DFT results

formula, symmetry, system, functional, remark, emission width at 0 K (hole capture at charge -2) [eV]
monoclinic HfO2, P21/c, "Ru on Hf's site, net spin 1 μB at charge -1 and 0 μB at charge -2", r2SCAN meta-GGA, the host also self-traps holes; such values missed their lab check, 0.49